DFT results

1. trigonal Co3Ga2Ti (P-3m1, trigonal): r²SCAN largest local moment 1.11 Bohr magnetons, magnetic polarization J 0.00 T, abs(P(EF)) 0.00 %, energy change from FM to the most stable non-FM ordering -37 meV per magnetic atom
2. trigonal Al2Mg3Ni4 (P-3m1, trigonal): r²SCAN (remark: the magnetic order is undecided) largest local moment 0.24 Bohr magnetons, magnetic polarization J 0.00 T, abs(P(EF)) 0.00 %, energy change from FM to the most stable non-FM ordering -1 meV per magnetic atom
3. orthorhombic B3FeTa (Cmcm, orthorhombic): r²SCAN largest local moment 1.70 Bohr magnetons, magnetic polarization J 0.00 T, abs(P(EF)) 0.00 %, energy change from FM to the most stable non-FM ordering -61 meV per magnetic atom
4. monoclinic Mg2NiO8Ta2 (C2/c, monoclinic): r²SCAN+U (remark: the magnetic order is undecided) largest local moment 1.72 Bohr magnetons, magnetic polarization J 0.16 T, energy change from FM to the most stable non-FM ordering 0.0 meV per magnetic atom